Computed values

Al5Sr4 [P63/mmc] by r²SCAN -> Sr 4d projected DOS at the Fermi level (states/eV per Sr atom) 0.58, Al 3p projected DOS at the Fermi level (states/eV per Al atom) 0.29